Calculated properties

## Cu2CrS4 (I-42m)
r2SCAN+rVV10 results
energy of exfoliation: 21.7 meV/Å²
exfoliation energy: 84 meV per atom
monolayer ionization potential: 5.57 eV
electron affinity EEA of the free-standing monolayer: 5.11 eV

## Ga2AlTe3 (C2/m, no. 12)
r2SCAN+rVV10 results
energy of exfoliation: 14.5 meV/Å²
exfoliation energy: 59 meV per atom
monolayer ionization potential: 5.16 eV
electron affinity EEA of the free-standing monolayer: 3.47 eV

## LiAuI4 (P21/c)
r2SCAN+rVV10 results
energy of exfoliation: 15.2 meV/Å²
exfoliation energy: 78 meV per atom
monolayer ionization potential: 6.43 eV

## SrCaIrAl (R3m)
r2SCAN+rVV10 results
energy of exfoliation: 41.3 meV/Å²
exfoliation energy: 160 meV per atom
density of states D(EF) of the free-standing layer: 0.55 per eV per atom
electrostatic potential step across the monolayer: 0.23 eV
geometric thickness of one layer (without vdW radii): 3.90 Å

## PdPtSe4 (P2/m, no. 10)
r2SCAN+rVV10 results
energy of exfoliation: 25.2 meV/Å²
exfoliation energy: 102 meV per atom
monolayer ionization potential: 5.84 eV

## ZnPSeS2 (C2/m, no. 12)
r2SCAN+rVV10 results
energy of exfoliation: 16.1 meV/Å²
exfoliation energy: 51 meV per atom
exfoliation energy for a more favorable stacking order: 16.6 meV/Å²
monolayer ionization potential: 6.10 eV

## Cd2SnBr6 (C2/m)
r2SCAN+rVV10 results
energy of exfoliation: 11.7 meV/Å²
exfoliation energy: 57 meV per atom
exfoliation energy for a more favorable stacking order: 12.1 meV/Å²

## NiSe2I (C2/m)
r2SCAN+rVV10 results
energy of exfoliation: 13.6 meV/Å²
exfoliation energy: 37 meV per atom
density of states D(EF) of the free-standing layer: 0.41 per eV per atom
monolayer work function: 5.31 eV
geometric thickness of one layer (without vdW radii): 7.47 Å

## In2Se2S (C2/m, no. 12)
r2SCAN+rVV10 results
energy of exfoliation: 16.1 meV/Å²
exfoliation energy: 43 meV per atom
monolayer ionization potential: 6.46 eV
electron affinity EEA of the free-standing monolayer: 4.52 eV

## VSe2Br2 (P-1, no. 2)
r2SCAN+rVV10 results
energy of exfoliation: 15.4 meV/Å²
exfoliation energy: 60 meV per atom
monolayer ionization potential: 5.92 eV
electron affinity EEA of the free-standing monolayer: 4.49 eV

## NiPS (Pbcn, no. 60)
r2SCAN+rVV10 results
energy of exfoliation: 33.1 meV/Å²
exfoliation energy: 81 meV per atom
monolayer ionization potential: 5.72 eV
electron affinity EEA of the free-standing monolayer: 4.56 eV

## LuTeCl (Pmmn, no. 59)
r2SCAN+rVV10 results
energy of exfoliation: 11.9 meV/Å²
exfoliation energy: 48 meV per atom
exfoliation energy for a more favorable stacking order: 12.9 meV/Å²

## AgIrBr4 (C2/m, no. 12)
r2SCAN+rVV10 results
energy of exfoliation: 18.0 meV/Å²
exfoliation energy: 80 meV per atom
monolayer ionization potential: 5.42 eV

## C9H10HoNO9 (P-1, no. 2)
r2SCAN+rVV10 results
remark: 4f levels left out
energy of exfoliation: 43.2 meV/Å²
exfoliation energy: 43 meV per atom
monolayer ionization potential: 4.95 eV
electron affinity EEA of the free-standing monolayer: 1.79 eV

## MnCr2Te6 (C2/m, no. 12)
r2SCAN+rVV10 results
energy of exfoliation: 25.1 meV/Å²
exfoliation energy: 108 meV per atom
E_exf (unrelaxed layer): 31.4 meV/Å²
exfoliation energy for a more favorable stacking order: 25.5 meV/Å²
density of states D(EF) of the free-standing layer: 0.30 per eV per atom

## ZrS3 (zirconium trisulfide) (Cmcm, no. 63)
r2SCAN+rVV10 results
energy of exfoliation: 17.3 meV/Å²
exfoliation energy: 40 meV per atom
exfoliation energy for a more favorable stacking order: 20.3 meV/Å²
monolayer ionization potential: 6.31 eV

## MoO(OH) (P21/m)
r2SCAN+U+rVV10 results
energy of exfoliation: 79.1 meV/Å²
exfoliation energy: 181 meV per atom
E_exf (unrelaxed layer): 102.0 meV/Å²
monolayer ionization potential: 4.23 eV

## RhBrCl2 (C2/m, no. 12)
r2SCAN+rVV10 results
energy of exfoliation: 14.9 meV/Å²
exfoliation energy: 59 meV per atom
monolayer ionization potential: 6.68 eV
electron affinity EEA of the free-standing monolayer: 4.78 eV

## TiNbTe4 (P2/m, no. 10)
r2SCAN+rVV10 results
energy of exfoliation: 23.6 meV/Å²
exfoliation energy: 95 meV per atom
density of states D(EF) of the free-standing layer: 0.56 per eV per atom
monolayer work function: 4.76 eV
geometric thickness of one layer (without vdW radii): 3.56 Å

## LiTlO (Pmmn, no. 59)
r2SCAN+rVV10 results
energy of exfoliation: 24.6 meV/Å²
exfoliation energy: 48 meV per atom
monolayer ionization potential: 4.99 eV

## H2TeO4 (metatelluric acid) (P21/c, no. 14)
r2SCAN+rVV10 results
energy of exfoliation: 27.7 meV/Å²
exfoliation energy: 50 meV per atom
monolayer ionization potential: 7.91 eV
electron affinity EEA of the free-standing monolayer: 4.86 eV

## Ba8Pt3S (R-3m, no. 166)
r2SCAN+rVV10 results
energy of exfoliation: 35.1 meV/Å²
exfoliation energy: 211 meV per atom
exfoliation energy for a more favorable stacking order: 35.6 meV/Å²
density of states D(EF) of the free-standing layer: 0.62 per eV per atom
monolayer work function: 2.79 eV

## Sr2Ga (C2/m, no. 12)
r2SCAN+rVV10 results
energy of exfoliation: 52.5 meV/Å²
exfoliation energy: 256 meV per atom
density of states D(EF) of the free-standing layer: 0.72 per eV per atom
monolayer work function: 2.84 eV
geometric thickness of one layer (without vdW radii): 5.14 Å

## FeTa2Se6 (C2/m, no. 12)
r2SCAN+rVV10 results
energy of exfoliation: 21.5 meV/Å²
exfoliation energy: 75 meV per atom
density of states D(EF) of the free-standing layer: 0.18 per eV per atom
single-layer band overlap: 0.55 eV
monolayer work function: 5.13 eV